DFT results

Formula & Symmetry & Case & Functional & Remark & Result \\
\hline
amorphous In-Zn oxide (In:Zn = 1:5) & - & O atom (bonded to 1 In and 3 Zn; 2.62 Å from the defect) at interstitial H (charge -1; as H on metal; nearest metals In at 1.8 Å, Zn at 1.8 Å, Zn at 2.8 Å, Zn at 2.9 Å and Zn at 3.0 Å) & LAK on r2SCAN geometries & such values missed their lab check; a learned potential made the glass; usually not the lowest form at this charge & quadrupole coupling C_Q of ¹⁷O 1.38 MHz \\
a free-standing (111) film of 10 cation layers cut from polar orthorhombic (Pca21) Hf0.5Zr0.5O2 & - & polar axis c, Hf and Zr in alternate planes, with 4 H2O taken up on each face and 1 × (H⁺ taken off on the positive face and H⁺ added on the negative face) per 45 Å² cell & PBEsol on r2SCAN+rVV10 geometries & not checked against measurements; some molecules are loosely bound and turn easily; sensitive to the arrangement of H & vacuum level at the polarization's positive face minus that at its negative face 0.77 eV \\
3C-GaP & - & substitutional antimony on the gallium site (Sb$_\text{Ga}$), M$_{tot}$ = 0 μ_B at q = +2, M$_{tot}$ = 1 μ_B at q = +1 & r²SCAN & such barriers missed their lab check, and real ones can be far lower & Marcus capture barrier (electron capture at charge +2) 0.79 eV; classical capture barrier from the configuration-coordinate curves (hole capture at charge +1) 0.24 eV; Marcus capture barrier (hole capture at charge +1) 0.22 eV \\
aqueous conversion of [Sc(C6H5O7)(H2O)4] (distorted pentagonal bipyramidal, singlet, ligand bound by 1 alcohol O and 2 carboxyl O, protonated at carboxyl O) to [Sc(C6H5O7)(H2O)5] (square antiprismatic, singlet, ligand bound by 1 alcohol OH and 2 carboxyl O, protonated at coordinated alcohol O) & - & balanced by liquid water; ligand, in any protonation state: citrate & PBE0-D3(BJ)/SMD//B3LYP-D4 with no outer waters & not checked against measurements & standard Gibbs energy change at 25 °C 33.9 kJ/mol \\
hexagonal La2O3 & P-3m1 & Ge on La's site next to N on O's site, charge +3, spin 1/2, on the O site with 4 La at a mean 2.39 Å, about C1 symmetry, nucleus: Ge with 3 O at 1.75 to 1.77 Å and 1 N at 1.91 Å, part of the defect, 1.91 Å from the atom with the most spin & PBEsol on HSE06 geometries & the isotropic part lacks core polarization & isotropic ⁷³Ge hyperfine coupling a 16.0 MHz; axial ⁷³Ge hyperfine coupling b (A∥ = a + 2b) 0.50 MHz \\
Rh(C$_2$H$_4$)$_2$(acac) adsorbed on Rh(211) precovered with 5.6 Al per nm² & - & 1.78 nm² cell, acac: acetylacetonate & r2SCAN+rVV10//rev-vdW-DF2 & the same calculation in rev-vdW-DF2 missed its lab check on clean surfaces; it may split as it lands; the slab's lower magnetic state isn't used & adsorption energy (negative if bound) -3.13 eV \\
HfO2 & P42/nmc & Ag on Hf's site & r²SCAN & - & Bader charge of the Ag atom (defect charge +1) 1.30 e; Bader charge of the Ag atom (defect charge -1) 1.25 e; Bader charge of the Ag atom (defect charge -2) 1.04 e; Bader charge of the Ag atom (defect charge -3) 0.67 e; Bader charge of the Ag atom (defect charge -4) 0.65 e \\
homogeneous gas reaction in which IrH(PF$_3$)$_3$ oxidatively adds NH$_3$ to afford IrH$_2$(NH$_2$)(PF$_3$)$_3$ & - & - & transition-state theory with Eckart tunneling on PW6B95-D3(BJ)//ωB97X-D3(BJ) & the same calculation in ωB97M-V missed its lab check on rates; in ωB97M-V at 300 °C it's limited by the product's own Gibbs energy, so only an upper bound; a species has a lower, rearranged form; needs a change of spin, so may be far slower; may be far slower at low pressure; strong spin-orbit coupling is left out; the path may end in a higher isomer of the product; a species is a high-lying triplet, not what would really form & log10 of the rate constant in cm³ molecule⁻¹ s⁻¹ (100 °C, singlet path, high-pressure limit) -46.5; log10 of the rate constant in cm³ molecule⁻¹ s⁻¹ (200 °C, singlet path, high-pressure limit) -39.4; log10 of the rate constant in cm³ molecule⁻¹ s⁻¹ (300 °C, singlet path, high-pressure limit) -34.7; log10 of the rate constant in cm³ molecule⁻¹ s⁻¹ (400 °C, singlet path, high-pressure limit) -31.3 \\
Ti(CH3CH(CH3)O)4 adsorbed on Si-terminated C54-TiSi2(111) precovered with 3.3 N(CH3)2 per nm² & - & lateral cell area: 1.82 nm² & r2SCAN+rVV10//rev-vdW-DF2 & the same calculation in rev-vdW-DF2 missed its lab check on clean surfaces; it binds differently on the clean surface & change in adsorption energy from the clean surface (positive if weaker) 1.19 eV \\
Si(100)-(2×1):Cl with one Cl on each dimer atom & - & etch step (*Si)GeCl3 + *Si-Cl → *Si-*Si + GeCl4(g), where the two that stay were already bonded before the step (GeCl4 leaving, with a neighbour's Cl; once the site has reacted with 2 Cl2; Ge in place of the reacting Si atom), A = 1.18 nm² per surface cell & r2SCAN+rVV10 & not checked against measurements; includes the strain of a crowded layer; the atom is taken from another neighbour than the equation's & reaction energy (to the separated products, at the best site found) -0.23 eV \\
Al$_2$O$_3$ (amorphous, 7.2 surface OH per nm²) & - & surface Al atom (bonded to 4 O, and to O of the adsorbate; 1.1 Å below the adsorbate-free surface's top heavy atom) beside intact adsorbed Hf(MeCp)2Me(OMe), at a coverage of 0.45/nm² & PBEsol ΔSCF on r2SCAN+rVV10 geometries & its lab check passed, but had no case like this; one small patch, and a learned potential made the glass; the surface is metastable, as it has a lower form; its calibration, in a metal, may not carry over; a bond of the surface opens & core-level Al 2p3/2 binding energy (from the vacuum level of the adsorbate-free surface, calibrated to one measured line) 79.22 eV \\
Pd monomer at a close-packed step on V(110) & - & - & transition-state theory on RPBE with PBEsol's prefactor & the same calculation in r2SCAN+rVV10 missed its lab check on barriers; the program warned about an electronic state & rate per path of hopping on the terrace (25 °C) 4.4e+06 s⁻¹; rate per path of hopping on the terrace (100 °C) 5.9e+07 s⁻¹; rate per path of hopping on the terrace (250 °C) 1.1e+09 s⁻¹; rate per path of hopping on the terrace (400 °C) 5.7e+09 s⁻¹ \\
β-Si$_3$N$_4$(0001) bearing 6.0 NH$_2$ groups and 6.0 NH groups per nm² & - & reaction N-SiH2(NEt2)* + NH2 → N-SiH2(NH2)* + NEt2 (ligand's substitution by a radical; following N-H* + SiH2(NEt2)2 → N-SiH2(NEt2)* + HNEt2; the grafted Si is bonded to one NH of the surface), lateral cell area of 1.50 nm² & rev-vdW-DF2//r2SCAN+rVV10 & not checked against measurements & activation barrier (from the start of the path) 0.15 eV; transition-state energy (relative to the separated reactants) -0.17 eV; reverse barrier (from the adsorbed products) 0.67 eV; overall barrier (largest rise from any state to a later one, desorption included) 0.23 eV \\
isolated GeO$_2$(001) slab of 10 cation planes built from the α-PbO$_2$-like Pbcn phase & - & indices based on a 4.3 × 5.3 × 4.8 Å unit cell, bare surfaces & PBEsol on r2SCAN+rVV10 geometries & not checked against measurements & surface energy (mean of both faces) 1.23 J/m² \\
CoSi2 & Fm-3m & cleavage through a sheet of Ir on Co sites in the (111) plane, fluorite-type structure, 2.05 Ir per nm² or 1 per 4 primitive cells of the plane, neutral cell, cut between atomic planes 1.53 Å apart, with Si outermost on both sides & r²SCAN & - & rigid separation energy (at a rigid opening of 0.25 Å) 0.401 J/m²; rigid separation energy (at a rigid opening of 0.41 Å) 0.852 J/m²; rigid separation energy (at a rigid opening of 0.45 Å) 0.968 J/m²; rigid separation energy (at a rigid opening of 0.65 Å) 1.527 J/m²; rigid separation energy (at a rigid opening of 0.9 Å) 2.113 J/m²; rigid separation energy (at a rigid opening of 1.4 Å) 2.831 J/m² \\
dissociation Rh(CH$_2$CHCH$_2$)(CO)* → Rh(CH$_2$CHCH$_2$)* + CO* on the Si-terminated RhSi(011) surface (MnP structure, axis setting b < a < c) precovered with 15.2 Si atoms per nm² & - & lateral cell area: 1.58 nm² & harmonic transition-state theory on r2SCAN+rVV10//rev-vdW-DF2 & the same calculation in rev-vdW-DF2 missed its lab check on clean surfaces' barriers; the surface itself rearranges & log10 of the forward rate constant in s⁻¹ (200 °C) 9.0; log10 of the forward rate constant in s⁻¹ (300 °C) 9.9; log10 of the forward rate constant in s⁻¹ (400 °C) 10.4; log10 of the backward rate constant in s⁻¹ (300 °C, per site at unit coverages) 8.6 \\
monoclinic ZrO2 & P21/c & Ag on Zr's site, charge -2, spin 1/2, about C1 symmetry, nucleus: O with 4 Zr at 2.12 to 2.28 Å, 4.49 Å from the atom with the most spin & DD-PBE0 on HSE06 geometries & - & isotropic ¹⁷O hyperfine coupling a -3.91 MHz; axial ¹⁷O hyperfine coupling b (A∥ = a + 2b) -1.97 MHz; quadrupole coupling eQVzz/h of ¹⁷O -0.73 MHz; net spin on the atom (in its Voronoi cell) 0.011 electrons \\
BN & - & N primary knock-on atom (PKA), hexagonal BN structure, atom with 3 B neighbours, 192 atoms at 0 K, lattice from r2SCAN+rVV10, recoil direction [-0.1 -0.52 0.62 1] (77° from a bond), passing 1.2 Å from the B atom 3.0 Å along the path, one run with a 24.8 eV recoil & r2SCAN molecular dynamics & - & number of vacant B sites left 0.00; number of vacant N sites left 1; number of atoms left out of place (interstitial, shifted or on another element's site) 2; number of atoms that took a like atom's site 0.00; final distance of the struck atom from its site 2.5 Å \\
bilayer of GaSe-type Ga2SSe (Se-Ga-Ga-S from the bottom) on GaSe in AbbA BccB stacking & - & stacking order: bottom → top, anions: uppercase, in-plane lattices: strained to match & optB86b-vdW & not checked against measurements & valence band maximum relative to the vacuum above -5.969 eV; conduction band minimum relative to the vacuum above -4.404 eV \\
zircon-type HfSiO$_4$ & - & substitutional lanthanum on the hafnium site (La$_\text{Hf}$), charge 0, spin 1/2, about C1 symmetry, nucleus: Si with 4 O at 1.59 to 1.65 Å, 1.65 Å from the atom with the most spin & HSE06 & the defect's images may have set the spin's place; the isotropic part lacks core polarization & principal ²⁹Si hyperfine value (smallest in size) 23.2 MHz; principal ²⁹Si hyperfine value (middle in size) 25.6 MHz; principal ²⁹Si hyperfine value (largest in size) 26.4 MHz \\
amorphous In-Ga-Zn oxide (In:Ga:Zn = 1:4:1) & - & O atom (neighbours Ga at 1.86 Å (which has 5 O), Ga at 1.86 Å (3 O); 3.15 Å from the defect) at an O vacancy (charge 0; the missing O was bonded to 3 Ga; nearest metals Ga at 1.5 Å, Ga at 1.7 Å, Ga at 2.5 Å, Ga at 3.3 Å and Ga at 3.5 Å), 1 eV broadening, energy scale calibrated to ZnO's measured peak & r2SCAN with a full core hole & not checked against measurements; a learned potential made the glass & peak cross-section of the O K-edge absorption (1st of 5 peaks) 1.18 Mb; peak cross-section of the O K-edge absorption (2nd of 5 peaks) 0.81 Mb; peak cross-section of the O K-edge absorption (3rd of 5 peaks) 0.58 Mb; peak cross-section of the O K-edge absorption (4th of 5 peaks) 0.42 Mb; peak cross-section of the O K-edge absorption (5th of 5 peaks) 0.41 Mb \\
amorphous In-Ga-Zn oxide (In:Ga:Zn = 5:1:6) & - & hydroxyl's O at interstitial H (charge -1; with two electrons trapped on metals) & r²SCAN & such values missed their lab check; a learned potential made the glass; most sites may ionize in a larger cell; some sites aren't minima in HSE06; most sites include a lasting rearrangement of the glass; most sites are probably less stable than at charge +1 & size of the quadrupole coupling C_Q of ¹⁷O (mean over 31 sites) 5.45 MHz; size of the quadrupole coupling C_Q of ¹⁷O (lowest of 31 sites) 2.79 MHz; size of the quadrupole coupling C_Q of ¹⁷O (highest of 31 sites) 6.86 MHz; scatter (1σ) of the size of the quadrupole coupling C_Q of ¹⁷O (over 31 sites) 1.09 MHz; size of the quadrupole coupling C_Q of ¹⁷O (mean over the 6 sites where it's bonded to 2 In and 1 Zn) 4.91 MHz; size of the quadrupole coupling C_Q of ¹⁷O (mean over the 4 sites where it's bonded to 1 In, 1 Ga and 1 Zn) 6.03 MHz \\
Al(CH$_3$CH(CH$_2$)CH$_3$)Cl* -> AlCl* + CH$_3$CH(CH$_2$)CH$_3$* on D023-ZrAl$_3$(110), Al terminated & - & - & harmonic transition-state theory on optB88-vdW//rev-vdW-DF2 & the same calculation in rev-vdW-DF2 missed its lab check on barriers & log10 of the forward rate constant in s⁻¹ (200 °C) 6.1; log10 of the forward rate constant in s⁻¹ (300 °C) 7.2; log10 of the forward rate constant in s⁻¹ (400 °C) 7.9; log10 of the backward rate constant in s⁻¹ (300 °C, per site at unit coverages) 10.4 \\
amorphous oxide of Ga and Zn in the atomic ratio 2:1 & - & Zn atom (bonded to 4 O at 1.92 to 2.07 Å), undefected host, quenched structure no. 4 & r2SCAN with semicore states & such values missed their lab check; a learned potential made the glass & quadrupole coupling C_Q of ⁶⁷Zn 23.7 MHz \\
amorphous In-Ga-Zn oxide (In:Ga:Zn = 2:1:1) & - & In atom (bonded to 5 O; 3.88 Å from the defect) at an O vacancy holding one H (charge +1; as H on metal; the missing O was bonded to 1 In, 2 Ga and 1 Zn; nearest metals Ga at 1.8 Å, Zn at 1.8 Å, In at 2.2 Å, Ga at 2.9 Å and In at 3.7 Å) & HSE06 on r2SCAN geometries & such values missed their lab check, which had only other elements; a learned potential made the glass & quadrupole coupling C_Q of ¹¹⁵In -233 MHz \\
reaction of Ga(CH$_3$)$_3$ with CH$_3$SH to form Ga(CH$_3$S)(CH$_3$)$_2$ and CH$_4$ in the gas phase & - & - & PW6B95-D3(BJ)//ωB97X-D3(BJ) & the same calculation in ωB97M-V missed its lab check on activation energies & activation enthalpy at 298 K (from separated reactants, singlet path) 38.5 kJ/mol \\
reaction Ni(CH2CHCH2)(Cp)* → Ni(cyclo[CCHCHCHCH])(CH2CHCH2)* + H* on Al-terminated Ni2Al3(10-11) & - & - & harmonic transition-state theory on rev-vdW-DF2 & this method missed its lab check on barriers; the path may rise further; only an estimate, as no saddle converged & log10 of the forward rate constant in s⁻¹ (200 °C) 12.1; log10 of the forward rate constant in s⁻¹ (300 °C) 12.1; log10 of the forward rate constant in s⁻¹ (400 °C) 12.1; log10 of the reaction probability per collision from the gas (300 °C) 0.0 \\
amorphous oxide of In and Ga in the atomic ratio 1:5 & - & H atom (neighbours Ga at 1.53 Å (which has 3 O); nearest O at 2.33 and 2.76 Å) at interstitial H (charge -1; as H on metal; nearest metals Ga at 1.5 Å, Ga at 2.7 Å, Ga at 2.9 Å, In at 3.2 Å and Ga at 3.3 Å) & HSE06 on r2SCAN geometries & such values missed their lab check, which had only other elements; a learned potential made the glass; usually not the lowest form at this charge; includes a lasting rearrangement of the glass & quadrupole coupling C_Q of ²H 0.079 MHz; field-gradient asymmetry η 0.06 \\
tetragonal (P42/nmc) HfO$_2$ co-doped with 6.25 at.% La and 6.25 at.% P (cation basis) & - & no applied stress, one SQS realization with cell contents Hf$_{28}$La$_2$P$_2$O$_{64}$ & r2SCAN+rVV10 & this method missed its lab check; the polar phase is strongly distorted; the tetragonal cell is distorted, and is tetragonal only on average & energy relative to the polar Pca21 phase -86.9 meV per formula unit \\
the reaction Cu(hfac)(vtms)* + H* → Cu(vtms)* + Hhfac* on Al/Cu-terminated θ-CuAl2(101) & - & Hhfac: hexafluoroacetylacetone (enol), hfac: hexafluoroacetylacetonate, vtms: vinyltrimethylsilane, SiC5H12 & optB88-vdW//rev-vdW-DF2 & the same calculation in rev-vdW-DF2 missed its lab check; only an estimate, as no saddle converged & activation barrier from the separately adsorbed reactants 0.84 eV \\
Al$_3$Nb & I4/mmm, No. 139 & vacancy-assisted ruthenium migration, Ru_Al + V_Al start, lowest-energy pair with Ru on the Nb site, rich limits from the elemental phases or spontaneous vacancy formation, competing phases ignored & r²SCAN & this method missed its lab check; diffusion in real samples may be far faster & activation energy of diffusion with equilibrium vacancies (Nb-rich) 2.87 eV; activation energy of diffusion with equilibrium vacancies (Al-rich) 3.51 eV \\
vitreous Na$_2$Si$_2$O$_5$ & - & reaction Si-O + HF → Si-F + H-O of one molecule with one Si-O bond, product structure from scission of a representative 1.64 Å bond in a 130° Si–O–Si bridge, target Si originally bound to 4 O, departing O to 2 Si & r2SCAN+rVV10 & a learned potential made the glass; other bonds change too & distance from the attacked Si to the leaving O 3.04 Å; distance from the attacked Si to the molecule's F 1.63 Å; distance from the molecule's F to the transferred H 2.74 Å; distance from the leaving O to the transferred H 1.02 Å \\